Simulation summary

Calculations on CrLi4O6Sb (space group No. 5) with r2SCAN+U yield an elastic shear modulus of 72 GPa and an elastic modulus (E) of 176 GPa.